DFT results

Crystal, Case, Functional, Remark, Result
polar o-phase (Pca21) HfO2 (001) film with 4 layers of metal ions and vacuum on both sides, "P ∥ c, 2 H2O(ads) per face, 26 Å² cell", HSE06 on r2SCAN+rVV10 geometries, not checked against measurements; it may have no barrier to the lower form; sensitive to the arrangement of H; only metastable, vacuum level at the polarization's positive face minus that at its negative face -0.80 eV
otherwise H-covered diamond(001)-2×1, "reaction C2H4(g) → C2H4* (addition to dangling bonds; one C atom bonds to the bare site) at a bare C atom, next to an H-covered C atom, in-plane cell area 1.01 nm²", r2SCAN+rVV10, not checked against measurements, adsorption energy before reaction (negative if bound) -0.18 eV; reaction energy (from the separated reactants to the product) -1.14 eV
the reaction MoO2(acac)2* + O* → MoO2(CH3C(O)CC(CH3)O)(acac)* + OH* on Mo(110), acac: acetylacetonate, harmonic transition-state theory on rev-vdW-DF2, "this method missed its lab check on barriers; close to its periodic image, so may depend on the cell's size", "log10 of the backward rate constant in s⁻¹ (300 °C, per site at unit coverages) 3.9"
bare RuAl(110), "N atom (bonded to 2 C and Si, and to Ru of the surface; one of 2 alike) of intact adsorbed SiH(NMe2)3, coverage 1.00 per nm²", PBEsol ΔSCF on r2SCAN+rVV10 geometries, "its lab check passed, but had no case like this; at best metastable, as a reacted form is lower; the hole is probably overscreened in this small cell", "core-level N 1s binding energy (from the Fermi level, calibrated to one measured line) 399.82 eV"
"a-InGaZnO4 (low density, 5.53 g/cc)", "O atom (neighbours Ga at 1.83 Å (which has 5 O), In at 2.11 Å (6 O), In at 2.13 Å (5 O)), pristine structure from quench run 2", r2SCAN ΔSCF, not checked against measurements; a learned potential made the glass, core-level O 1s binding-energy shift (relative to its element's mean in the defect-free film) -0.50 eV
Al at the coincidence interface of Rh(111) with Al-terminated α-Al2O3(0001), "solute coverage 1 atom per 0.75 nm², 3:1 coincidence cell, 30° rotation, Al2O3 strained -2.2% and -2.2%", r²SCAN, "this method missed its lab check; an idealized interface, with no sites tried inside the Al2O3; the cell's two interfaces act on each other across the thin layer; the host has moments that may be an artifact", Rice-Wang change in the work of separation per solute atom (negative if embrittling) (solute on the Rh fracture surface) 0.08 eV; change in the work of separation per area (solute on the Rh fracture surface) 0.02 J/m²
MoNBr2(ads) on β-Mo2N(001) (Mo/N-term.), -, rev-vdW-DF2, "some starts fell apart, so it may be short-lived", net Bader charge on the adsorbate -0.89 e; work function change on adsorption (one adsorbate per 1.08 nm²) 0.26 eV; highest harmonic wavenumber of the adsorbate 874 cm-1
gaseous GeMe3(OtBu), name: (tert-butoxy)trimethylgermane, binary-encounter-Bethe (BEB) theory on Hartree-Fock orbitals with an ωB97M-V threshold, not checked against measurements, total electron-impact ionization cross section at 70 eV 23.7 Å²; total electron-impact ionization cross section at 100 eV 23.2 Å²; total electron-impact ionization cross section at 200 eV 18.4 Å²; total electron-impact ionization cross section at 500 eV 10.8 Å²; total electron-impact ionization cross section at 1000 eV 6.54 Å²
gas-phase reaction Si2H6 → SiH2 + SiH4, -, ωB97M(2)//PBE0-D3(BJ), -, reaction enthalpy at 298 K 221.3 kJ/mol
unsupported 4-cation-layer slab model of the rutile (P42/mnm) GeO2 (110) surface, "+2% equibiaxial strain, adsorbate-free", r2SCAN+rVV10, not checked against measurements, "spacing between cation layers 1 and 2 (counted from the surface, mean of both faces) 3.126 Å; spacing between cation layers 2 and 3 (counted from the surface, mean of both faces) 3.101 Å"
"Ti single atom on pristine InSe monolayer, free-standing", at its adsorption site, r2SCAN+rVV10, -, Bader charge of Ti 0.92 e; shortest Ti-Se distance 2.68 Å
bare copper(111), "reaction Si2Cl6 → Si2Cl5* + Cl*, supercell area of 0.88 nm²", rev-vdW-DF2//r2SCAN+rVV10, r2SCAN+rVV10 missed its lab check on barriers, transition-state energy (relative to the separated reactants) 0.26 eV
Ga DB backed by three N atoms near the interface of SiO2 with the polar faces of Al0.25Ga0.75N, "0.6 Å into the Al0.25Ga0.75N from interface 1, the metal face, (0001), of Al0.25Ga0.75N against SiO2, total charge 0, reaction: Ga• + H2 → Ga-H + H", RPBE, "one path at one site in one model; the H2 is bound to the site; the released atom ends up bonded, not free; not checked against measurements", forward barrier 1.03 eV; reverse barrier 0.80 eV; reaction energy (final less initial state) 0.22 eV
polar o-phase (Pca21) ZrO2 (001) film with 6 layers of metal ions and vacuum on both sides, "polar axis along c, uptake of 1 H2O per face per 27 Å² cell, face polarity as cut", r2SCAN+rVV10, "not checked against measurements; the film left that phase as it relaxed, and what it became depends on the search", mean bond length of O bound to 2 cations (at the polarization's positive face) 1.99 Å; mean Bader charge of O bound to 2 cations (at the polarization's positive face) -1.24 e; mean bond length of O bound to 3 cations (at the polarization's positive face) 2.15 Å; mean Bader charge of O bound to 3 cations (at the polarization's positive face) -1.35 e; mean bond length of OH bound to 2 cations (at the polarization's positive face) 2.20 Å; mean Bader charge of OH bound to 2 cations (at the polarization's positive face) -0.68 e
(0001) LaF3 surface, "reaction La(OCH3)2* + F* + CH3OH(g) → La(OCH3)3* + HF(g) at a top La atom (originally bonded to 9 F), cell area 1.33 nm²", RPBE//r2SCAN+rVV10, not checked against measurements, reaction energy of the ligand's uptake 1.03 eV
amorphous phase of In-Ga-Zn-O with 2:1:1 cation stoichiometry, "In atom (bonded to 6 O; 3.78 Å from the defect) at an O vacancy holding two H (charge 0; as two H on metals; the missing O was bonded to 1 In, 1 Ga and 1 Zn; nearest metals Zn at 1.5 Å, Ga at 2.0 Å, In at 2.2 Å, Ga at 2.8 Å and Zn at 3.7 Å)", r²SCAN, "such values missed their lab check, which had only other elements; a learned potential made the glass", quadrupole coupling C_Q of ¹¹⁵In 149 MHz; field-gradient asymmetry η 0.66